Task: estimate the ωB97M-V/SMD//B3LYP-D4 with no outer waters result for the aqueous [CuO(H2O)4]⁺ ion (square pyramidal, triplet).
Answer: Wiberg bond order from Cu to oxo 0.45, lowest Wiberg bond order from Cu to water 0.07 and highest Wiberg bond order from Cu to water 0.15